| Compound | Symmetry | Functional | Heat of formation [eV/atom] | experiment |
|---|---|---|---|---|
| rutile GeO2 | P42/mnm | SCAN | -1.80 | formation enthalpy -138.7 kcal/mol, or -2.005 eV/atom (tetragonal, 298 K) |